When MgCuZn$_2$Se$_4$ [#121] is calculated with PET-OMat-S (machine-learned potential), the shear modulus (Hill average) is 15.41 GPa, the Young's modulus (Hill average) is 42.19 GPa, the elastic constant C11 is 65.50 GPa, the elastic constant C12 is 46.59 GPa, the elastic constant C13 is 47.35 GPa and the elastic constant C33 is 68.86 GPa.

When HgZn3Se3Te [Pm] is calculated with Stillinger-Weber (force field), the bulk modulus is 66 GPa.

We ran MS0 on Ir substituting for In in beta-InSe [P63/mmc] (1 in 16) and found that its computed gap between filled and empty levels is 0.000 eV.

When a neutral In vacancy (site 4 of 4) in In4Ga4S3Se5 [P3m1] (48-atom cell, from the pure elements) is calculated with r2SCAN+D3(BJ) (remark: doubtful: it includes the strain energy of another functional's geometry), the formation energy is 3.28 eV.

When I substituting for Se (site 5 of 5) in ZrPt3Se5Te3 [P3m1] (1 in 15) is calculated with r2SCAN+rVV10, the density of states within about 0.4 eV of the Fermi level is 0.349 states/eV per atom.

We ran DFT-r2SCAN on the (010) surface plane of strontium tungsten oxide [#13] (17.3 Å thick layer) (remark: doubtful: it includes the strain energy of another functional's geometry) and found that its surface energy is 0.54 J/m².

We ran r2SCAN+D4 on the (010) surface plane of Hg$_2$Zn$_2$STe$_3$ [#8] (10.8 Å thick layer) and found that its surface energy is 0.26 J/m².

When Ge5Si2C9 [P1] is calculated with DFT-r2SCAN, the lattice constant a is 2.852 Å, the lattice constant b is 6.034 Å and the lattice constant c is 11.05 Å.

We ran MS-B86bl on Ge substituting for Si in Sc2Co3Si [P63/mmc] (1 in 6) (remark: doubtful: it includes the strain energy of another functional's geometry) and found that its substitution energy is 0.33 eV.

We ran DFT-r2SCAN on neutral carbon at an interstitial site (C$_{i}$) in Ca$_4$AuAg$_2$ [#166] (supercell of 28 atoms) and found that its largest shift of a host atom is 0.365 Å.

We ran DFT-r2SCAN on the (010) surface plane of FePd$_5$ [#65] (11.4 Å thick layer) and found that its density of states within about 0.2 eV of the Fermi level is 0.757 states/eV per atom, its spin polarisation near the Fermi level is -47.44 % and its largest spin moment on one atom is 3.528 μB.

When neutral scandium on the indium site (Sc$_{In}$) (site 1 of 2) in YSc$_3$In$_2$N$_6$ [#156] (48-atom simulation cell, with respect to the elemental phases) is calculated with DFT-PBEsol, the formation energy is -4.19 eV.

When Ba3NiO4 [R-3c] is calculated with DFT-PBEsol, the largest spin moment on one atom is 1.231 μB.

When the (100) surface of Hf2Zn2Ga [P4/mbm] (9.6 Å film) is calculated with DFT-PBEsol, the work function is 3.72 eV.

When neutral cadmium on the tin site (Cd$_{Sn}$) (site 1 of 2) in CdSnO$_2$ [#25] (supercell of 24 atoms) is calculated with vdW-DF, the computed widest gap near the Fermi level is 0.576 eV.

We ran DFT-HSE06 on an indium atom occupying a tin lattice site (In$_{Sn}$) in SrAg$_2$SnS$_3$Se [#1] (1 of 4 replaced) and found that its substitution energy is 0.05 eV.

We ran r2SCAN+D3(BJ) on the (010) surface plane of GaAl$_3$P$_2$Sb$_2$ [#8] (10.3 Å thick layer) and found that its ionization potential is 5.39 eV.

When the (11-20) surface plane of GaAlAs$_2$ [#164] (7.5 Å thick layer) is calculated with DFT-r2SCAN, the computed band gap is 0.00 eV.

When TiWO4 [Pnc2] is calculated with DFT-r2SCAN, the mean distance from Ti to its 6 nearest neighbours is 2.026 Å.

We ran DFT-HSE06 on BaRh$_3$Ge$_2$ [#191] and found that its shear modulus (Hill average) is 76.28 GPa, its Young's modulus (Hill average) is 193.4 GPa, its elastic constant C11 is 220.7 GPa, its elastic constant C12 is 64.22 GPa, its elastic constant C13 is 106.4 GPa and its elastic constant C33 is 278.7 GPa.

When a silicon atom occupying a nitrogen lattice site (Si$_{N}$) (site 3 of 4) in Y$_6$ScInN$_8$ [#10] (1 of 16 replaced) is calculated with DFT-r2SCAN, the net spin moment of the cell is 1 μB and the largest spin moment on one atom is 0.224 μB.

When the (001) surface plane of PdCuSn [#139] (20.3 Å thick layer) is calculated with OFR2 (remark: doubtful: it includes the strain energy of another functional's geometry), the surface energy is 0.87 J/m².

We ran DFT-HSE06 on a neutral oxygen monovacancy (v$_{O}$) (site 8 of 8) in HfTi$_2$VO$_8$ [#8] (supercell of 36 atoms) and found that its mean outward shift of the defect site's first shell of neighbours is 0.224 Å and its largest shift of a host atom is 0.415 Å.

We ran rVV10 on Hf$_3$SnS$_8$ [#10] and found that its computed smallest direct gap is 1.035 eV.